Computed values

Zr3AuGa (P42nm); r²SCAN (remark: the magnetic order is undecided); largest atom-resolved magnetic moment 0.29 μB; magnetization 0.08 T; absolute value of the spin polarization at E<sub>F</sub> 21 %; energetic preference for ferromagnetism over the lowest-lying alternative ordering -2.4 meV per magnetic atom
LiCuSc2Se4 (Pm); HSE; calculated electronic band gap 1.79 eV
orthorhombic RaTiO<sub>3</sub>(121) surface (#57); r²SCAN; surface energy 0.78 J/m²
trigonal Fe<sub>2</sub>Si(11-20) surface (#164); learned potential, on a structure that it relaxed and DFT didn't; ΔE_C* (MLFF energy and relaxation, not DFT-relaxed) 2.39 eV; ΔE_O* (MLFF energy and relaxation, not DFT-relaxed) -0.48 eV; MLIP-predicted adsorption energy difference (C minus O) at the MLIP-optimized geometry without DFT reoptimization 2.88 eV